Zr3Al2O (space group P4132), (001) surface, 3.7 Å film | DFT-r2SCAN | nearest-neighbor distance averaged over all atoms: 2.315 Å | film thickness measured between the outermost atomic centers: 2.838 Å | minimum atomic pair distance r_min: 2.085 Å
tetragonal AgSO4 (100) surface (space group I-4), film thickness 8.8 Å | DFT-r2SCAN | nearest-neighbor distance averaged over all atoms: 1.598 Å | film thickness measured between the outermost atomic centers: 7.526 Å | minimum atomic pair distance r_min: 1.468 Å
monoclinic Ir8Ni3 (001) surface (space group C2/m), film thickness 9.3 Å | DFT-r2SCAN | nearest-neighbor distance averaged over all atoms: 2.588 Å | film thickness measured between the outermost atomic centers: 8.186 Å | minimum atomic pair distance r_min: 2.531 Å
VMo (space group Pm-3m), (110) surface, 12.9 Å film | DFT-r2SCAN | nearest-neighbor distance averaged over all atoms: 2.606 Å | film thickness measured between the outermost atomic centers: 10.78 Å | minimum atomic pair distance r_min: 2.552 Å
orthorhombic Hf2Nb2CN2 (100) surface (space group Imm2), film thickness 8.8 Å | DFT-r2SCAN | nearest-neighbor distance averaged over all atoms: 2.148 Å | film thickness measured between the outermost atomic centers: 7.076 Å | minimum atomic pair distance r_min: 2.060 Å
orthorhombic Pt5Pd4 (001) surface (space group Immm), film thickness 17.5 Å | DFT-r2SCAN | nearest-neighbor distance averaged over all atoms: 2.737 Å | film thickness measured between the outermost atomic centers: 15.77 Å | minimum atomic pair distance r_min: 2.693 Å
orthorhombic MgHf2In3 (100) surface (space group Cmmm), film thickness 8.3 Å | DFT-r2SCAN | nearest-neighbor distance averaged over all atoms: 3.010 Å | film thickness measured between the outermost atomic centers: 6.730 Å | minimum atomic pair distance r_min: 2.974 Å
α-cristobalite SiO2 (101) surface (space group P41212), film thickness 12.3 Å | DFT-r2SCAN | nearest-neighbor distance averaged over all atoms: 1.614 Å | film thickness measured between the outermost atomic centers: 11.37 Å | minimum atomic pair distance r_min: 1.603 Å
cubic NpN (001) surface (space group Fm-3m), film thickness 4.8 Å | DFT-PBEsol | nearest-neighbor distance averaged over all atoms: 2.193 Å | film thickness measured between the outermost atomic centers: 2.502 Å | minimum atomic pair distance r_min: 2.193 Å
orthorhombic SrCa2Ir (001) surface (space group Cmcm), film thickness 9.2 Å | DFT-r2SCAN | nearest-neighbor distance averaged over all atoms: 2.964 Å | film thickness measured between the outermost atomic centers: 8.065 Å | minimum atomic pair distance r_min: 2.892 Å
Cd2HgTe3, (100) slab, ~14 Å slab cut parallel to {11-20} of the hexagonal parent structure, with Se occupying the outermost Te sites | DFT-PBEsol | nearest-neighbor distance averaged over all atoms: 2.700 Å | separation of the outermost nuclei along the surface normal: 11.40 Å | separation between a replacement atom and the closest atom in the rest of the thin film: 2.579 Å
BaSO4 (space group Pnma), (001) surface, 3.6 Å film | DFT-HSE06 | nearest-neighbor distance averaged over all atoms: 1.687 Å | film thickness measured between the outermost atomic centers: 2.458 Å | minimum atomic pair distance r_min: 1.466 Å
monoclinic HfTa6Mo2 (001) surface (space group C2/m), film thickness 9.4 Å | DFT-r2SCAN | nearest-neighbor distance averaged over all atoms: 2.705 Å | film thickness measured between the outermost atomic centers: 7.857 Å | minimum atomic pair distance r_min: 2.569 Å
tetragonal IrNi5Zn4 (101) surface (space group P4/mmm), film thickness 5.2 Å | DFT-r2SCAN | nearest-neighbor distance averaged over all atoms: 2.433 Å | film thickness measured between the outermost atomic centers: 4.572 Å | minimum atomic pair distance r_min: 2.335 Å
orthorhombic YNiGa (010) surface (space group Pnma), film thickness 6.4 Å | DFT-r2SCAN | nearest-neighbor distance averaged over all atoms: 2.560 Å | film thickness measured between the outermost atomic centers: 4.336 Å | minimum atomic pair distance r_min: 2.417 Å
U2SbN2 (space group I4/mmm), (100) surface, 3.8 Å film | DFT-PBEsol | nearest-neighbor distance averaged over all atoms: 2.331 Å | film thickness measured between the outermost atomic centers: 3.352 Å | minimum atomic pair distance r_min: 2.148 Å